First-principles data

Al$_3$B$_2$InP$_6$ [P1], Ge replacing In (Ge$_\text{In}$), 1 of 4 replaced by HSE06 => substitution energy E$_{sub}$ 0.80 eV
CdPb$_5$Se$_6$ [C2/m], (010) facet, film thickness 12.8 Å by HSE06 => ionization energy 5.01 eV
Ca2B2SiO7 [P-421m], Y substituting for Ca, 1 in 8 by DD-r2SCANH => calculated largest eigenvalue gap in the neighborhood of the Fermi level 6.830 eV, calculated energy separation between the highest filled and lowest empty states 2.391 eV, total spin moment m$_s$ of the cell 1 μB, highest spin magnetic moment among all atomic sites 0.298 μB
AlPdTiZn [F$\bar{4}$3m] by HSE06 => electronic DOS in a window of about ±0.4 eV centered on the Fermi energy 0.362 states/eV per atom
Au$_6$Si [P4/mmm], neutral Au monovacancy (V$_\text{Au}$) (site 2 of 3), calculated in a cell of 28 atoms by TM => electronic DOS in a window of about ±0.4 eV centered on the Fermi energy 0.330 states/eV per atom
GePt$_2$Si$_2$ [P2$_1$/m], (010) facet, film thickness 5.4 Å by r2SCAN => work function 4.69 eV
Cu$_4$NaO$_{12}$Te$_2$Tl$_3$ [C2/m], In replacing Tl (In$_\text{Tl}$) (site 2 of 2), 1 of 6 replaced by r2SCAN (remark: not the ground state) => total spin moment m$_s$ of the cell 8 μB, highest spin magnetic moment among all atomic sites 0.660 μB
copper disulfide [R$\bar{3}$m] by r2SCAN+D3(BJ)-ATM => heat of formation -0.24 eV atom⁻¹